DFT results

Compound, Symmetry, Theory, Result
Sn₃Zr₅Si, #193, r²SCAN, 4d orbital population per Zr atom (occupied states) 3.2; centroid of the occupied Zr 4d PDOS (E_F = 0) -1.82 eV; 5s orbital population per Sn atom (occupied states) 1.3; centroid of the occupied Sn 5s PDOS (E_F = 0) -7.76 eV; 5p orbital population per Sn atom (occupied states) 2.9; centroid of the occupied Sn 5p PDOS (E_F = 0) -2.58 eV
RaPuP₂O₈, #15, r²SCAN+U, 6d orbital population per Pu atom (occupied states) 1.4; normalized first moment of the occupied Pu 6d projected density of states about the VBM -3.76 eV; 5f orbital population per Pu atom (occupied states) 4.7; normalized first moment of the occupied Pu 5f projected density of states about the VBM -1.29 eV; 3p orbital population per P atom (occupied states) 1.0; normalized first moment of the occupied P 3p projected density of states about the VBM -4.84 eV
Y3CuAg, Cmcm, r²SCAN, 4d orbital population per Y atom (occupied states) 2.1; centroid of the occupied Y 4d PDOS (E_F = 0) -1.47 eV; 3d orbital population per Cu atom (occupied states) 9.7; centroid of the occupied Cu 3d PDOS (E_F = 0) -2.97 eV; 4d orbital population per Ag atom (occupied states) 9.7; centroid of the occupied Ag 4d PDOS (E_F = 0) -5.38 eV
Ag₃Sr₂Ba₃, #63, r²SCAN, 5p orbital population per Ba atom (occupied states) 6.0; centroid of the occupied Ba 5p PDOS (E_F = 0) -14.63 eV; 4d orbital population per Ag atom (occupied states) 9.9; centroid of the occupied Ag 4d PDOS (E_F = 0) -4.91 eV
TlBiIn2Br6, P21/c, r²SCAN+rVV10, 5s orbital population per In atom (occupied states) 1.9; normalized first moment of the occupied In 5s projected density of states about the VBM -2.31 eV; 5p orbital population per In atom (occupied states) 0.8; 4p orbital population per Br atom (occupied states) 5.4; normalized first moment of the occupied Br 4p projected density of states about the VBM -2.34 eV
NiP₃O₉, #19, r²SCAN+U, 3d orbital population per Ni atom (occupied states) 8.0; normalized first moment of the occupied Ni 3d projected density of states about the VBM -3.03 eV; 3p orbital population per P atom (occupied states) 1.1; normalized first moment of the occupied P 3p projected density of states about the VBM -5.73 eV; 2p orbital population per O atom (occupied states) 5.0; normalized first moment of the occupied O 2p projected density of states about the VBM -2.99 eV
ZnPdIrTi, #119, r²SCAN, 3d orbital population per Zn atom (occupied states) 10; centroid of the occupied Zn 3d PDOS (E_F = 0) -7.45 eV
Au₄Ca₃Ge₂, #12, r²SCAN, 5d orbital population per Au atom (occupied states) 9.7; centroid of the occupied Au 5d PDOS (E_F = 0) -4.80 eV; 4s orbital population per Ge atom (occupied states) 1.7; centroid of the occupied Ge 4s PDOS (E_F = 0) -8.51 eV; 4p orbital population per Ge atom (occupied states) 3.5; centroid of the occupied Ge 4p PDOS (E_F = 0) -2.86 eV
RbCe2Br6, C2/c, r²SCAN+U, 4p orbital population per Rb atom (occupied states) 6.0; normalized first moment of the occupied Rb 4p projected density of states about the VBM -13.21 eV; 5d orbital population per Ce atom (occupied states) 1.2; normalized first moment of the occupied Ce 5d projected density of states about the VBM -5.50 eV; 4f orbital population per Ce atom (occupied states) 1.5; normalized first moment of the occupied Ce 4f projected density of states about the VBM -0.85 eV
Zr₂CrIn₂Se₆, #12, r²SCAN+rVV10, 4p orbital population per Se atom (occupied states) 4.6; normalized first moment of the occupied Se 4p projected density of states about the VBM -3.75 eV
Zn₄Cu₃Mn, #51, r²SCAN, 3d orbital population per Mn atom (occupied states) 5.8; centroid of the occupied Mn 3d PDOS (E_F = 0) -3.16 eV; 3d orbital population per Cu atom (occupied states) 9.8; centroid of the occupied Cu 3d PDOS (E_F = 0) -3.42 eV; 3d orbital population per Zn atom (occupied states) 10; centroid of the occupied Zn 3d PDOS (E_F = 0) -7.78 eV
Zn₂HgCs₂Br₆, #2, r²SCAN+rVV10, 4p orbital population per Br atom (occupied states) 5.7; normalized first moment of the occupied Br 4p projected density of states about the VBM -1.68 eV
InLaCa, #156, r²SCAN, 5d orbital population per La atom (occupied states) 2.2; centroid of the occupied La 5d PDOS (E_F = 0) -1.32 eV; 4f orbital population per La atom (occupied states) 0.1; centroid of the occupied La 4f PDOS (E_F = 0) -0.66 eV; 5s orbital population per In atom (occupied states) 1.3; centroid of the occupied In 5s PDOS (E_F = 0) -5.15 eV
Ni2TiGe, P63/mmc, r²SCAN, 3d orbital population per Ni atom (occupied states) 8.8; centroid of the occupied Ni 3d PDOS (E_F = 0) -2.57 eV; 3d orbital population per Ti atom (occupied states) 2.9; centroid of the occupied Ti 3d PDOS (E_F = 0) -2.33 eV; 4s orbital population per Ge atom (occupied states) 1.4; centroid of the occupied Ge 4s PDOS (E_F = 0) -9.97 eV
Am₂CuKS₄, #63, r²SCAN, 3p orbital population per K atom (occupied states) 6.0; centroid of the occupied K 3p PDOS (E_F = 0) -13.88 eV; 3d orbital population per Cu atom (occupied states) 9.6; centroid of the occupied Cu 3d PDOS (E_F = 0) -2.38 eV; 6d orbital population per Am atom (occupied states) 2.0; 5f orbital population per Am atom (occupied states) 6.5
HfTi2Ga, Cmcm, r²SCAN, 4p orbital population per Ga atom (occupied states) 2.7; centroid of the occupied Ga 4p PDOS (E_F = 0) -2.02 eV
As₂Se₃, #12, r²SCAN+rVV10, 4s orbital population per As atom (occupied states) 1.9; normalized first moment of the occupied As 4s projected density of states about the VBM -10.33 eV; 4p orbital population per As atom (occupied states) 2.8; 4p orbital population per Se atom (occupied states) 4.3; normalized first moment of the occupied Se 4p projected density of states about the VBM -2.87 eV
CoNi₅Te₁₂, #12, r²SCAN+rVV10, 5p orbital population per Te atom (occupied states) 4.2; centroid of the occupied Te 5p PDOS (E_F = 0) -3.52 eV
C10H12Nd2O14, P-1, r²SCAN+rVV10, 5d orbital population per Nd atom (occupied states) 1.1; normalized first moment of the occupied Nd 5d projected density of states about the VBM -3.70 eV; 1s orbital population per H atom (occupied states) 0.6; normalized first moment of the occupied H 1s projected density of states about the VBM -5.09 eV; 2p orbital population per C atom (occupied states) 2.3; normalized first moment of the occupied C 2p projected density of states about the VBM -5.00 eV
CuLa₂GeN, #11, r²SCAN, 5d orbital population per La atom (occupied states) 1.8; centroid of the occupied La 5d PDOS (E_F = 0) -2.46 eV; 4f orbital population per La atom (occupied states) 0.2; centroid of the occupied La 4f PDOS (E_F = 0) -2.04 eV; 3d orbital population per Cu atom (occupied states) 9.6; centroid of the occupied Cu 3d PDOS (E_F = 0) -3.41 eV
ZnCu₂MgLa, #119, r²SCAN, 3d orbital population per Zn atom (occupied states) 10; centroid of the occupied Zn 3d PDOS (E_F = 0) -7.33 eV
C10H18BaN2O18, C2/m, r²SCAN+rVV10, 5p orbital population per Ba atom (occupied states) 6.0; normalized first moment of the occupied Ba 5p projected density of states about the VBM -10.11 eV; 2p orbital population per C atom (occupied states) 2.1; normalized first moment of the occupied C 2p projected density of states about the VBM -5.95 eV; 2p orbital population per O atom (occupied states) 4.7; normalized first moment of the occupied O 2p projected density of states about the VBM -3.51 eV
In₈AgMg₅, #82, r²SCAN, 4d orbital population per Ag atom (occupied states) 9.8; centroid of the occupied Ag 4d PDOS (E_F = 0) -5.37 eV; 5s orbital population per In atom (occupied states) 1.4; centroid of the occupied In 5s PDOS (E_F = 0) -5.34 eV; 5p orbital population per In atom (occupied states) 2.4; centroid of the occupied In 5p PDOS (E_F = 0) -3.00 eV
Sn₈AgLa₄, #25, r²SCAN, 5s orbital population per Sn atom (occupied states) 1.4; centroid of the occupied Sn 5s PDOS (E_F = 0) -7.01 eV; 5p orbital population per Sn atom (occupied states) 2.7; centroid of the occupied Sn 5p PDOS (E_F = 0) -2.14 eV
Co₃Fe₄, #166, r²SCAN, 3d orbital population per Fe atom (occupied states) 6.7; centroid of the occupied Fe 3d PDOS (E_F = 0) -2.83 eV; 3d orbital population per Co atom (occupied states) 7.7; centroid of the occupied Co 3d PDOS (E_F = 0) -3.16 eV
PtIr₄, #87, r²SCAN, 5d orbital population per Ir atom (occupied states) 7.8; centroid of the occupied Ir 5d PDOS (E_F = 0) -3.83 eV; 5d orbital population per Pt atom (occupied states) 8.8; centroid of the occupied Pt 5d PDOS (E_F = 0) -4.43 eV
Cu₂SrGeS₄, #31, r²SCAN, 3d orbital population per Cu atom (occupied states) 9.8; normalized first moment of the occupied Cu 3d projected density of states about the VBM -1.77 eV; 4s orbital population per Ge atom (occupied states) 1.2; normalized first moment of the occupied Ge 4s projected density of states about the VBM -10.90 eV; 4p orbital population per Ge atom (occupied states) 2.2; 3p orbital population per S atom (occupied states) 4.9
La2PtAu2, C2/m, r²SCAN, 5d orbital population per Au atom (occupied states) 9.6; centroid of the occupied Au 5d PDOS (E_F = 0) -4.87 eV
PdMg₃, #185, r²SCAN, 4d orbital population per Pd atom (occupied states) 9.7; centroid of the occupied Pd 4d PDOS (E_F = 0) -3.31 eV
Ca8AuSn2, C2/m, r²SCAN, 5d orbital population per Au atom (occupied states) 9.8; centroid of the occupied Au 5d PDOS (E_F = 0) -4.73 eV; 5s orbital population per Sn atom (occupied states) 1.7; centroid of the occupied Sn 5s PDOS (E_F = 0) -7.45 eV; 5p orbital population per Sn atom (occupied states) 4.5; centroid of the occupied Sn 5p PDOS (E_F = 0) -2.01 eV
Ga₄Cu₃PtSr₂, #115, r²SCAN, 4p orbital population per Ga atom (occupied states) 2.5; centroid of the occupied Ga 4p PDOS (E_F = 0) -2.59 eV
RbPbYTe3, P21/m, r²SCAN+rVV10, 4p orbital population per Rb atom (occupied states) 6.0; normalized first moment of the occupied Rb 4p projected density of states about the VBM -11.42 eV; 6s orbital population per Pb atom (occupied states) 1.8; normalized first moment of the occupied Pb 6s projected density of states about the VBM -8.01 eV; 6p orbital population per Pb atom (occupied states) 2.1; 4d orbital population per Y atom (occupied states) 1.8